Simulation summary

uncovered (110) face of molybdenum, reacted SiH3(NiPr2) (split into C6H16NSi (on Mo) and H (on Mo)), coverage 0.89 per nm² / r2SCAN on r2SCAN+rVV10 geometries (remark: other products may be lower) / work function of the adsorbate-covered surface 3.90 eV
uncovered (111) face of iridium, adsorbed product of the step CoCp(CO)2 → Co(C5H5)(CO)* + CO*, coverage 0.98 per nm² / r2SCAN on r2SCAN+rVV10 geometries (remark: the product may have lower forms) / work function of the adsorbate-covered surface 4.84 eV
uncovered (111) face of rhodium, adsorbed atomic Br, coverage 1.01 per nm² / r2SCAN on r2SCAN+rVV10 geometries / work function of the adsorbate-covered surface 5.02 eV
uncovered (110) face of tungsten, adsorbed atomic F, coverage 0.88 per nm² / r2SCAN on r2SCAN+rVV10 geometries / work function of the adsorbate-covered surface 4.94 eV
pristine NiSi(010) in the Pnma setting with b as the smallest lattice parameter, intact adsorbed HCOOH, coverage 0.89 per nm² / r2SCAN on r2SCAN+rVV10 geometries (remark: the thin slab distorts; the surface is metastable, as it has a lower form) / work function of the adsorbate-covered surface 4.54 eV
uncovered (111) face of copper, intact adsorbed AlMe2F, coverage 1.14 per nm² / r2SCAN on r2SCAN+rVV10 geometries / work function of the adsorbate-covered surface 4.83 eV
RuAl(110) (clean surface), intact adsorbed B2H6, coverage 1.00 per nm² / r2SCAN on r2SCAN+rVV10 geometries (remark: at best metastable, as a reacted form is lower) / work function of the adsorbate-covered surface 4.48 eV
uncovered (111) face of CoSi2 with a terminal silicon–cobalt–silicon trilayer, reacted CF3COOH (split into OH (on Co and Si) and C2F3O (on Co and Si)), coverage 0.91 per nm² / r2SCAN on r2SCAN+rVV10 geometries (remark: other products may be lower) / work function of the adsorbate-covered surface 5.21 eV
bare Ru(0001), intact adsorbed ZrCp(NMe2)3, coverage 0.99 per nm² / r2SCAN on r2SCAN+rVV10 geometries / work function of the adsorbate-covered surface 3.11 eV
TiN(100) (clean surface), adsorbed atomic H, coverage 0.86 per nm² / r2SCAN on r2SCAN+rVV10 geometries / work function of the adsorbate-covered surface 3.21 eV
bare TiSi2 (001) substrate (C54 phase), intact adsorbed H2S, coverage 0.64 per nm² / r2SCAN on r2SCAN+rVV10 geometries (remark: the thin slab distorts; the surface is metastable, as it has a lower form; at best metastable, as a reacted form is lower) / work function of the adsorbate-covered surface 3.49 eV
uncovered (111) face of aluminum, adsorbed product of the step Hf(NMe2)4 → Hf(NMe2)3* + NMe2*, coverage 0.91 per nm² / r2SCAN on r2SCAN+rVV10 geometries (remark: the product may have lower forms) / work function of the adsorbate-covered surface 3.10 eV
clean, distorted cubic TaN(100) surface, reacted F2 (split into 2 × F (on Ta)), coverage 0.65 per nm² / r2SCAN on r2SCAN+rVV10 geometries (remark: the thin slab distorts; the surface is metastable, as it has a lower form; other products may be lower) / work function of the adsorbate-covered surface 3.81 eV
NiAl(110) (clean surface), intact adsorbed TiF4, coverage 1.08 per nm² / r2SCAN on r2SCAN+rVV10 geometries / work function of the adsorbate-covered surface 4.99 eV